According to r2SCAN, a boron atom occupying a carbon lattice site (next to 4 Si) in C2 Ge1 Si1 (#115) (1 of 16 replaced) has a substitution energy E$_{sub}$ of 2.14 eV.

According to r2SCAN+rVV10, a magnesium atom occupying a titanium lattice site (site 1 of 2) in Ge1 Hf1 Si3 Ti1 (#8) (1 of 4 replaced) (remark: doubtful: it includes the strain energy of another functional's geometry) has a substitution energy E$_{sub}$ of 2.60 eV.

According to LDA, a gold atom occupying a germanium lattice site in alpha-germanium(II) telluride (#160) (-1.5% (0001) epitaxial strain, dopant fraction 1/16) (remark: doubtful: it includes the strain energy of another functional's geometry) has a substitution energy E$_{sub}$ of 0.33 eV.

According to PBEsol, a nitrogen atom occupying a carbon lattice site in Al2 C1 S1 (#160) (1 of 7 replaced) has a substitution energy E$_{sub}$ of -1.99 eV.

According to LAK, N substituting for O in WO3 (Pm-3m) (1 in 24) (remark: doubtful: it includes the strain energy of another functional's geometry) has a substitution energy E$_{sub}$ of 4.97 eV.

At the PBE level, Se substituting for As in In2Al2P3As (Pm) (1 in 4) (remark: doubtful: it includes the strain energy of another functional's geometry) shows a substitution energy E$_{sub}$ of 0.04 eV.

According to PBE, a mercury atom occupying a silver lattice site in Ag1 C1 Cd2 Cl1 (#6) (1 of 6 replaced) (remark: doubtful) has a substitution energy E$_{sub}$ of 0.37 eV.

At the PBE+D3(BJ) level, Sb substituting for Te (site 3 of 3) in Mo4S3Se2Te3 (Cm) (1 in 6) shows a substitution energy E$_{sub}$ of 0.95 eV.

At the LDA level, a bismuth atom occupying a germanium lattice site in C1 Ge1 Si4 (#156) (1 of 4 replaced) (remark: doubtful: it includes the strain energy of another functional's geometry) shows a substitution energy E$_{sub}$ of 2.43 eV.

At the r2SCAN+SOC level, V substituting for W (next to 2 Ge and 8 Si) in W2MoGe2Si4 (Fmm2) (1 in 6) (remark: doubtful: it includes the strain energy of another functional's geometry) shows a substitution energy E$_{sub}$ of -0.41 eV.

According to PBEsol, a silver atom occupying a strontium lattice site in Cd1 F4 Sr1 (#166) (1 of 4 replaced) has a substitution energy E$_{sub}$ of 8.97 eV.

According to MACE-MPA-0 (machine-learned potential), a carbon atom occupying a nitrogen lattice site in δ′-niobium(III) nitride (#194) (1 of 18 replaced) has a substitution energy E$_{sub}$ of 1.66 eV.